crystal  symmetry  case  theory  remark  result
KYHf3CN4  R3m  -  an estimate of the branch point (r²SCAN)  by a rule for s and p bands  charge neutrality level above the VBM 0.47 eV
AcZnAsO  R-3m  -  HSE06 hybrid DFT  -  atomic volume 20.9 Å3/atom
MnRu4Ga2Ge6  I4122  -  r2SCAN meta-GGA  -  highest magnetic moment on any atom 2.61 Bohr magnetons; saturation magnetisation μ_0M_s 0.00 T; Fermi-level spin polarization magnitude 0.00 %; lowest energy among non-FM spin configurations, referenced to FM -25 meV per magnetic atom
Li5Ir4F  P63/mmc  -  r²SCAN+rVV10  -  atomic volume 12.0 Å3/atom
Dy2MgCu2  P4/mbm  -  r2SCAN meta-GGA  -  atomic volume 21.1 Å3/atom
Ta3Ge  P42/n  (120) surface  r2SCAN meta-GGA  -  surface energy per unit area 2.45 J m-2
AlSbSe3  Cmc21  -  rev-vdW-DF2  -  atomic volume 27.6 Å3/atom
tetragonal SrNbO3  -  -  r2SCAN meta-GGA  -  density 5.79 g cm⁻³; E_compound − E_competing phases 1 meV/atom; crystal binding energy relative to isolated atoms 6.44 eV atom⁻¹; N(E_F) 0.25 per eV per atom
Dy6CdTiO12  Cm  (22-1)-oriented surface  r2SCAN meta-GGA  -  surface energy per unit area 1.09 J m-2
Hf4TaMo7  R-3m  -  r2SCAN meta-GGA  -  density 11.95 g cm⁻³; E_compound − E_competing phases -11 meV/atom; crystal binding energy relative to isolated atoms 6.24 eV atom⁻¹; N(E_F) 0.51 per eV per atom
B3O3N  R32  -  HSE06 hybrid DFT  -  calculated electronic band gap 5.90 eV
Sr2LaO3  I4/mmm  -  DFT (PBEsol)  -  ΔE_f -2.82 eV atom⁻¹
ZnBe2O3  Cmc21  (010)-oriented surface  r2SCAN meta-GGA  -  ionization potential (IP) 6.75 eV
Ti4SbN4  I4/mmm  -  r²SCAN, from the optical spectrum  -  plasma frequency of the Drude term 5.06 eV
MgCd2Te3  Cc  -  r²SCAN+rVV10  -  atomic volume 34.2 Å3/atom
Y2Au6Cd  Fmmm  (100)-oriented surface  r2SCAN meta-GGA  -  surface energy per unit area 0.91 J m-2
BeSiAs2  P-4m2  temperature: 300  Boltzmann equation in PET-MAD, on a structure that the potential relaxed and DFT didn't  -  isotropic average of the lattice thermal conductivity κ_l at 300 K from MLP-based BTE calculations 159.20 W m-1 K-1; highest principal lattice thermal conductivity at 300 K from the Peierls–Boltzmann equation with a machine-learned force field 176.17 W m-1 K-1; smallest principal value of the MLIP-based BTE lattice thermal conductivity tensor at 300 K 125.24 W m-1 K-1; ratio of κ_L along the most conductive direction to that along the least conductive at 300 K (Boltzmann transport, ML interatomic potential) 1.41; direction-averaged LTC in the isotopically pure limit at 300 K (MLP-based phonon BTE) 161.58 W m-1 K-1; MLIP-predicted mean relative line width of the phonon modes at 300 K from the Peierls-Boltzmann equation 0.28 %
OsIr4Ga6Ge2  I4122  -  r2SCAN meta-GGA  -  magnetization M 0.00 μB/atom
calcium chromate(V)  C2/c  temperature: 300  Boltzmann equation in the hybrid HSE06  without scattering by spins, k-mesh untested  average lattice thermal conductivity at 300 K (HSE06) 1.8 W m-1 K-1; smallest eigenvalue of κ_lat (HSE06, phonon BTE, T = 300 K) 1.56 W m-1 K-1; κ_L anisotropy (max/min) at 300 K from the HSE06 phonon BTE 1.32
Ca2HBr2F  P42/nmc  -  r²SCAN+rVV10  -  density 3.68 g cm⁻³; E_compound − E_competing phases 7 meV/atom; crystal binding energy relative to isolated atoms 4.20 eV atom⁻¹
AgScTe2  P-3m1  -  r²SCAN+rVV10  -  B_0 60 GPa
MnPd2  Immm  double counting: fixed, bands: r2scan, kelvin: 600  r²SCAN+DMFT at 600 K with a fixed double counting  -  change in resistivity ρ on lowering the assumed scattering rate from Γ to Γ/10 30 %; DMFT-calculated S²/ρ in the PM phase at 600 K 16.1 μW/(cm K²); paramagnetic DMFT electronic thermal conductivity at 600 K 19.7 W m-1 K-1
Ga3AsS3  Cm  -  r²SCAN+rVV10  -  shear modulus 34 GPa; Young's modulus (Y) 84 GPa
Al3CrZr24N32  Pm-3m  -  r2SCAN meta-GGA  the magnetic order is undecided  magnetization M 0.05 μB/atom